Simulation summary

Task: estimate the PBE0-D3(BJ) result for the gas-phase reaction AlMe2Br → AlMe2 + Br.
Answer: R(Al-Br_LG) in the reactant, LG = leaving group 2.271 Å, summed Wiberg-Mayer bond order to the departing ligand 1.00, relaxed force constant of the bond that breaks 194 N/m, Σq_Bader over the atoms of the leaving ligand, reactant state -0.82 e and bond snapping energy (electronic, unrelaxed fragments) 455 kJ/mol

Task: estimate the rev-vdW-DF2 result for subsurface interstitial H under the Co/Si-terminated CoSi(100) surface (1.3 H atoms/nm², most stable site up to 2.15 Å deep) (remark: this method missed its lab check on pure metals).
Answer: energy difference ΔE with respect to H at the surface adsorption site 0.84 eV

Task: estimate the transition-state theory on r2SCAN+rVV10 result for (dimethylamino)trimethylsilane adsorbed on clean NiSi(010) facet (space group No. 62 in the Pnma setting, shortest lattice vector b) (1.13 nm² supercell) (remark: not checked against measurements; the slab has a lower form).
Answer: Arrhenius activation energy for molecular desorption (250 °C) 1.45 eV, log10 of the prefactor of molecular desorption in s⁻¹ at 250 °C 19.2, 150 °C rate constant for desorption as the intact molecule, as log10(k/s⁻¹) 1.9, 250 °C rate constant for desorption as the intact molecule, as log10(k/s⁻¹) 5.2, 350 °C rate constant for desorption as the intact molecule, as log10(k/s⁻¹) 7.4 and 450 °C rate constant for desorption as the intact molecule, as log10(k/s⁻¹) 9.0

Q: What does HSE06 on HSE06+D3(BJ) geometries give for a W atom (bonded to 6 Se at 2.51 to 2.53 Å; 3.2 Å into the monolayer WSe2 from the interface) in a stack of amorphous HfO2 on monolayer WSe2 (remark: one small model of the interface)?
A: The ground-state W partial charge from intrinsic atomic orbitals is 0.32 e.

Task: estimate the r2SCAN-D4//ωB97X-D3(BJ) result for the gas-phase ion-pair formation e⁻ + ZnMe(Me-amd) → Zn(Me-amd)⁺ + CH3⁻ + e⁻ (Me-amd: N,N'-dimethylacetamidinato) (remark: not checked against measurements).
Answer: thermochemical threshold at 0 K 9.71 eV

Task: estimate the B3LYP-D4/C-PCM with no outer waters result for [Ru(C2H8N2)(H2O)4]³⁺(aq) (octahedral, doublet, ligand bound by 2 amine N; ligand, in any protonation state: ethylenediamine).
Answer: Ru-N(amino) bond length 2.072 Å, d_min(Ru–OH2) 2.029 Å and longest Ru–water bond distance 2.127 Å

Task: estimate the r2SCAN meta-GGA result for an extra Pd atom in amorphous Ta50Si20N30 (relaxed from the largest voids, mean over sites) (remark: a learned potential made the glass).
Answer: Bader charge of Pd at the transition state of the easiest hop -1.19 e, V_Bader(Pd) at the lowest-barrier saddle point 19.8 Å³, magnetic moment of Pd at the saddle point of the lowest-barrier hop 0.0 μ_B and d_NN(Pd) at the saddle point of the lowest-barrier hop 2.24 Å

Task: estimate the B2GP-PLYP-D3(BJ)//ωB97X-D3(BJ) result for the reaction VOCl2(g) + e⁻ → VOCl⁻(g) + Cl(g) (remark: not checked against measurements).
Answer: thermochemical threshold at 0 K 2.62 eV

Q: What does r2SCAN meta-GGA give for Ir3Ge7-type Mo3Sb7 (after r2SCAN structural relaxation)?
A: The specific Sharvin conductance, (001) plane is 0.318 ×10¹⁵ S/m², the specific Sharvin conductance, (110) plane is 0.332 ×10¹⁵ S/m² and the specific Sharvin conductance, (111) plane is 0.335 ×10¹⁵ S/m².

Task: estimate the r2SCAN meta-GGA result for hydrogen interstitial (H_i) in a-In-Ga-Zn-O with In:Ga:Zn = 10:1:1 (charge state q = -1, hydroxyl with r(O–In) = 2.15, 2.17, 2.35 Å and r(H···O) = 2.76 Å to the next O) (remark: a learned potential made the glass; this method's wavenumbers just missed their lab check).
Answer: harmonic wavenumber of the O–H stretching mode 3206 cm^-1, R_O-H 0.986 Å and net charge on H by Bader partitioning 0.49 e

Task: estimate the r2SCAN + spin-orbit coupling result for hcp Re (after r2SCAN structural relaxation) (remark: the lattice has imaginary phonons at 295 K in one or more functionals).
Answer: specific Sharvin conductance, (0001) plane 1.03 ×10¹⁵ S/m², specific Sharvin conductance, (10-10) plane 0.918 ×10¹⁵ S/m², specific Sharvin conductance, (11-20) plane 0.917 ×10¹⁵ S/m² and specific Sharvin conductance, (10-11) plane 0.938 ×10¹⁵ S/m²

Task: estimate the r2SCAN-D4//ωB97X-D3(BJ) result for the reaction SiH3O(g) + e⁻ → Si(O)H2⁻(g) + H(g) (parent molecule: siloxy radical) (remark: not checked against measurements).
Answer: thermochemical threshold at 0 K 0.40 eV

Q: What does rev-vdW-DF2 with HSE06 band edges give for a substitutional Nb impurity at the Si site (Nb_Si) in zinc-blende SiC (chemical potentials referenced to the elemental phases) (remark: not checked against measurements)?
A: The defect formation energy at mid-gap is 2.45 eV and the favoured charge state with the Fermi energy at the middle of the band gap is 1 e.

Q: What does ωB97X-D3(BJ) give for gaseous MoCl(OMe)⁺ (quartet, cation of: chloro(methoxo)molybdenum)?
A: The zero-point vibrational energy (ZPVE) is 1.179 eV, the smallest harmonic wavenumber is 42 cm^-1 and the highest normal-mode frequency (harmonic) is 3200 cm^-1.

Task: estimate the r2SCAN meta-GGA result for an O atom (bonded to 2 In and 2 Zn; 3.07 Å from the defect) at an O vacancy holding one H (charge +1; as H on metal; the missing O was bonded to 3 In; nearest metals In at 2.1 Å, In at 2.2 Å, In at 2.9 Å, In at 3.5 Å and Zn at 3.6 Å) in amorphous InZnO_x (In/Zn = 1/5) (remark: not checked against measurements; a learned potential made the glass; without the cell's charged background, about 0.2 eV higher per unit of positive charge; with the core hole its sign may differ).
Answer: O 1s binding energy shift in the initial-state approximation, relative to the O mean in the pristine film 0.08 eV and O 1s binding energy shift without final-state effects, relative to the same atom in the absence of the defect 0.09 eV

Q: What does CCSD(T)//ωB97X-D3(BJ) give for the gas-phase formation of In(SiCl3)Cl2 and HCl from InCl3 and SiHCl3 by silylation (remark: not checked against measurements)?
A: The heat of reaction ΔH at 298 K is 70.3 kJ/mol.

Q: What does harmonic transition-state theory on r2SCAN+rVV10//rev-vdW-DF2 give for CH2C* dissociation into CHC* and H* on the Si-terminated C49-TiSi2(021) surface (a < c < b) (remark: the same calculation in rev-vdW-DF2 missed its lab check on barriers)?
A: The decadic logarithm of the forward rate coefficient in s⁻¹ at 200 °C is 4.9, the decadic logarithm of the forward rate coefficient in s⁻¹ at 300 °C is 6.2, the decadic logarithm of the forward rate coefficient in s⁻¹ at 400 °C is 7.2 and the log10 of the reverse rate constant in s⁻¹ at 300 °C, per site at unit coverages is 5.8.

Q: What does r2SCAN+rVV10 give for a substrate-free HfO2 film 8 cation layers thick, cut parallel to the (101) plane of the non-polar Pbcn crystal (H2O adsorbed on both surfaces at 3 per 41 Å² each, indexed to lattice parameters 4.9, 5.7 and 5.2 Å) (remark: not checked against measurements)?
A: The bulk-referenced out-of-plane strain between cation planes 1 and 2 (labeled from the surface, two-face average) is 3.0 %, the bulk-referenced out-of-plane strain between cation planes 2 and 3 (labeled from the surface, two-face average) is -0.8 %, the bulk-referenced out-of-plane strain between cation planes 3 and 4 (labeled from the surface, two-face average) is 0.3 % and the bulk-referenced out-of-plane strain between cation planes 4 and 5 (labeled from the surface, two-face average) is -0.3 %.

Q: What does HSE06 hybrid DFT give for V_O filled by one H in low-density amorphous InGaZnO4 (mass density 5.53 g/cm³) (remark: a learned potential made the glass; not checked against measurements; leaves out levels buried in the valence band; some of its traps are shallow in r2SCAN, and may ionise in a larger cell)?
A: The standard deviation among sites of the filled Kohn-Sham defect level, charge state -1 is 0.40 eV.

Q: What does GGA-PBEsol give for a step kink (step edge ∥ [010]) on the (100) surface of TiN (space group Fm-3m) (unreconstructed, from the vicinal (21 -1 5) surface with kinks 10.5 Å apart and terraces 8.8 Å wide, the sort of kink that has 0.5 fewer N atoms than the crystal and its terraces would have, for the Ti atom with 3 neighbours within 2.53 Å)?
A: The displacement u_⊥ from the bulk lattice site (normal to the vicinal plane, positive outwards) is -0.11 Å, the mean signed deviation of bond lengths from their bulk values is -7.9 % and the mean energy of the filled d states (E_F set to zero) is -3.08 eV.

Q: What does DD-PBE0 on HSE06 geometries give for a substitutional Fe impurity at the Si site (Fe_Si) in beta-Si3N4 (charge 0, spin 2, about Cs symmetry, nucleus: Si with 4 N at 1.73 to 1.74 Å, 3.02 Å from the atom with the most spin) (remark: the ground state is unsure)?
A: The spin-up minus spin-down electron count in the atom's Voronoi cell is 0.007 electrons.

Task: estimate the RPBE//rev-vdW-DF2 result for RuO(CH2CHCHCH2) adsorbed on the Ru(0001) surface (remark: the same calculation in rev-vdW-DF2 missed its lab check).
Answer: formation energy (reference phases: Ru(s), CH4(g), H2O(g), H2(g)) 5.32 eV

Task: estimate the GGA-PBEsol result for the band of the Mo-O stretch of O bonded to Al and Mo (one mode per cell) at the reacting site before the step O-MoF5* + H2O → O-MoF4(OH)* + HF (earlier: MoF6 binds at O-H and loses F as HF) on hydroxylated alpha-Al2O3 (0001) carrying 15.3 × 10¹⁴ bridging OH/cm² (cell area 1.4 nm²) (remark: not checked against measurements; rough, from few k-points).
Answer: infrared intensity per cell, sum of the two in-plane polarizations 1.3 km/mol

Task: estimate the GGA-PBEsol result for an isolated Mo adatom on Mo(110) with 0.25 ML of Sn substituted into the surface layer (remark: not checked against measurements; the added element's arrangement is assumed).
Answer: hopping diffusion barrier E_hop along the lowest-barrier direction 1.644 eV and adatom–substrate atom exchange barrier 2.106 eV